First-principles data

Compound & System & Theory & Remark & Electron affinity (EA) [eV] \\
\hline
SnAt$_{2}$ & nanosheet & r2SCAN & - & 3.71 \\
CaTlSCl & nanosheet, bilayer, parallel stacking, Tl over Cl & HSE06 & doubtful & 6.06 \\
SiS$_{2}$ & nanosheet & MS1 & - & 4.66 \\
Po3Bi2 & sheet, two layers, parallel, Po over Po & TM & - & 4.38 \\